Simulation summary

## chalcopyrite BeGeN2, V(N) defect
r2SCAN with HSE06 band edges results
zero-phonon transition energy for hole capture by the q = 0 defect: 3.13 eV
reorganisation energy λ for hole capture by a centre of charge 0: 0.66 eV
average phonon energy ⟨ħω⟩ for hole trapping at a defect of charge 0: 70 meV
lower bound on the HR factor for hole capture at charge 0: 9.5
classical hole capture barrier (q = 0): 2.29 eV
luminescence peak if a centre of charge 0 captures a hole radiatively: 2.47 eV

## SrGe2B2O8 (Pnma), (100) surface, ending in O (out of 3 O) over 2 B, 2 O (out of 3 O) and 2 O
DFT-r2SCAN results
surface energy γ: 0.60 J/m^2

## hexagonal Ho(OH)3, (10-10)-oriented surface, top layer O, then 2 H, from the bulk band edges
DFT-r2SCAN results
remark: 4f levels left out
VBM depth below vacuum: 5.78 eV

## Ca4Al2Si2O11 (C2, monoclinic), (100)-oriented surface, top layer a half-occupied layer of O, then Ca, from the bulk band edges
DFT-r2SCAN results
VBM depth below vacuum: 7.00 eV